indium gallium zinc oxide (P2/m), substitutional silicon impurity at the gallium site adjacent to a substitutional nitrogen impurity at the oxygen site (Si_Ga–N_O), Ga and Zn ordered in rows, charge +1, C1 symmetry, atom: the defect's N, with 1 Si, 1 Ga and 1 Zn as neighbours; r2SCAN; highest local vibrational mode (LVM) frequency with only this atom allowed to move 709 cm^-1; middle principal Einstein frequency of the atom with the rest of the lattice held fixed 520 cm^-1; ν̃_E (softest axis, all other atoms fixed) 399 cm^-1
c-elemental silicon, interstitial oxygen atom adjacent to a substitutional gold dopant (O_i–Au_Si), charge +1, Cs symmetry, atom: the defect's O, with 2 Si as neighbours; r2SCAN; highest local vibrational mode (LVM) frequency with only this atom allowed to move 965 cm^-1; middle principal Einstein frequency of the atom with the rest of the lattice held fixed 231 cm^-1; ν̃_E (softest axis, all other atoms fixed) 157 cm^-1
α-quartz SiO2 (P3221), Al on Si's site next to interstitial Na, charge 0, C1 symmetry, atom: the defect's Al, with 4 O as neighbours; RPBE at r2SCAN's lattice; highest local vibrational mode (LVM) frequency with only this atom allowed to move 609 cm^-1
monoclinic gallium sesquioxide, interstitial hydrogen atom adjacent to a substitutional nitrogen impurity at the oxygen site (H_i–N_O), charge 0, at a 3-fold site of O, Cs symmetry, atom: the defect's N, with 1 H and 3 Ga as neighbours; r2SCAN; highest local vibrational mode (LVM) frequency with only this atom allowed to move 920 cm^-1; middle principal Einstein frequency of the atom with the rest of the lattice held fixed 728 cm^-1; ν̃_E (softest axis, all other atoms fixed) 712 cm^-1
diamond-cubic Ge (Fd-3m), interstitial H next to interstitial H, at the measured lattice, charge 0, Cs symmetry, atom: one of the defect's two H, with 1 H as neighbours; r2SCAN (remark: the cell may be too small); highest local vibrational mode (LVM) frequency with only this atom allowed to move 2899 cm^-1; middle principal Einstein frequency of the atom with the rest of the lattice held fixed 564 cm^-1; ν̃_E (softest axis, all other atoms fixed) 447 cm^-1
4H-SiC (P63mc), B on Si's site next to N on C's site, 4H polytype, charge 0, C3v symmetry, atom: the defect's B, with 3 C as neighbours; RPBE at r2SCAN's lattice; highest local vibrational mode (LVM) frequency with only this atom allowed to move 739 cm^-1
cubic boron nitride, boron vacancy adjacent to a substitutional oxygen impurity at the nitrogen site (V_B–O_N), charge -2, C3v symmetry, atom: the defect's O, with 3 B as neighbours; r2SCAN; highest local vibrational mode (LVM) frequency with only this atom allowed to move 736 cm^-1; middle principal Einstein frequency of the atom with the rest of the lattice held fixed 721 cm^-1; ν̃_E (softest axis, all other atoms fixed) 588 cm^-1
beta-trisilicon tetranitride (P63/m), substitutional oxygen impurity at the nitrogen site adjacent to a substitutional magnesium impurity at the silicon site (O_N–Mg_Si), charge -1, Cs symmetry, atom: the defect's O, with 2 Si and 1 Mg as neighbours; PBEsol at r2SCAN's lattice; highest local vibrational mode (LVM) frequency with only this atom allowed to move 779 cm^-1
m-hafnium(IV) oxide, oxygen vacancy adjacent to a substitutional silicon impurity at the hafnium site (V_O–Si_Hf), charge 0, at a 3-fold site of O, C1 symmetry, atom: the defect's Si, with 3 O as neighbours; RPBE at r2SCAN's lattice; highest local vibrational mode (LVM) frequency with only this atom allowed to move 450 cm^-1
sapphire (aluminum(III) oxide), substitutional nitrogen impurity at the oxygen site adjacent to a substitutional nitrogen impurity at the oxygen site (N_O–N_O), charge +2, C1 symmetry, atom: one of the defect's two N, with 1 N and 3 Al as neighbours; r2SCAN; highest local vibrational mode (LVM) frequency with only this atom allowed to move 973 cm^-1; middle principal Einstein frequency of the atom with the rest of the lattice held fixed 562 cm^-1; ν̃_E (softest axis, all other atoms fixed) 485 cm^-1
zinc-blende GaAs (F-43m), Be on Ga's site next to interstitial H, charge 0, C3v symmetry, atom: the defect's H, with 1 As and 1 Be as neighbours; r2SCAN; highest local vibrational mode (LVM) frequency with only this atom allowed to move 2090 cm^-1; middle principal Einstein frequency of the atom with the rest of the lattice held fixed 367 cm^-1; ν̃_E (softest axis, all other atoms fixed) 364 cm^-1
rhombohedral perovskite lanthanum aluminium oxide, interstitial hydrogen atom adjacent to an oxygen vacancy (H_i–V_O), charge +1, C2 symmetry, atom: the defect's H, with 2 Al and 2 La as neighbours; r2SCAN (remark: the H fills the vacancy); highest local vibrational mode (LVM) frequency with only this atom allowed to move 1150 cm^-1; middle principal Einstein frequency of the atom with the rest of the lattice held fixed 989 cm^-1; ν̃_E (softest axis, all other atoms fixed) 939 cm^-1
wurtzite gallium mononitride, interstitial hydrogen atom adjacent to an interstitial fluorine atom (H_i–F_i), charge 0, Cs symmetry, atom: the defect's H, with 1 N as neighbours; r2SCAN; highest local vibrational mode (LVM) frequency with only this atom allowed to move 3449 cm^-1; middle principal Einstein frequency of the atom with the rest of the lattice held fixed 1005 cm^-1; ν̃_E (softest axis, all other atoms fixed) 720 cm^-1
zincite (zinc monoxide), interstitial hydrogen atom adjacent to an interstitial hydrogen atom (H_i–H_i), charge 0, C3v symmetry, atom: the other of the defect's two H, with 1 H as neighbours; r2SCAN; highest local vibrational mode (LVM) frequency with only this atom allowed to move 3085 cm^-1; middle principal Einstein frequency of the atom with the rest of the lattice held fixed 579 cm^-1; ν̃_E (softest axis, all other atoms fixed) 575 cm^-1
sinoite (disilicon dinitride oxide), oxygen-on-nitrogen antisite defect adjacent to a substitutional carbon impurity at the nitrogen site (O_N–C_N), charge +1, C1 symmetry, atom: the defect's C, with 3 Si as neighbours; RPBE at r2SCAN's lattice; highest local vibrational mode (LVM) frequency with only this atom allowed to move 928 cm^-1
HfZrO4 (Pc), vacancy of O next to interstitial H, polar orthorhombic phase, Hf and Zr in alternate (001) planes, charge -2, at a 3-fold site of O, C1 symmetry, atom: the defect's H, with 2 Zr, 1 Hf and 2 O as neighbours; r2SCAN; highest local vibrational mode (LVM) frequency with only this atom allowed to move 1580 cm^-1; middle principal Einstein frequency of the atom with the rest of the lattice held fixed 1155 cm^-1; ν̃_E (softest axis, all other atoms fixed) 752 cm^-1
monoclinic zirconium(IV) oxide (P21/c), substitutional carbon impurity at the oxygen site adjacent to a substitutional carbon impurity at the oxygen site (C_O–C_O), charge 0, at a 4-fold site of O and a 3-fold site of O, C1 symmetry, atom: one of the defect's two C, with 1 C, 4 Zr and 1 O as neighbours; r2SCAN; highest local vibrational mode (LVM) frequency with only this atom allowed to move 983 cm^-1; middle principal Einstein frequency of the atom with the rest of the lattice held fixed 731 cm^-1; ν̃_E (softest axis, all other atoms fixed) 466 cm^-1
cubic diamond (carbon), interstitial hydrogen atom adjacent to a substitutional boron dopant (H_i–B_C), charge 0, C1 but nearly Cs symmetry, atom: the defect's B, with 1 H and 4 C as neighbours; r2SCAN; highest local vibrational mode (LVM) frequency with only this atom allowed to move 1113 cm^-1; middle principal Einstein frequency of the atom with the rest of the lattice held fixed 1094 cm^-1; ν̃_E (softest axis, all other atoms fixed) 741 cm^-1
2H-tungsten(IV) sulfide (P63/mmc), interstitial hydrogen atom adjacent to a substitutional carbon impurity at the sulfur site (H_i–C_S), 2H polytype, at the measured lattice, charge -1, C3v symmetry, atom: the defect's C, with 1 H and 3 W as neighbours; r2SCAN; highest local vibrational mode (LVM) frequency with only this atom allowed to move 1070 cm^-1; middle principal Einstein frequency of the atom with the rest of the lattice held fixed 608 cm^-1; ν̃_E (softest axis, all other atoms fixed) 605 cm^-1
w-aluminium nitride, nitrogen-on-aluminum antisite defect (N_Al), charge +2, C3v symmetry, atom: the defect's N, with 4 N as neighbours; HSE06 at r2SCAN's lattice; highest local vibrational mode (LVM) frequency with only this atom allowed to move 717 cm^-1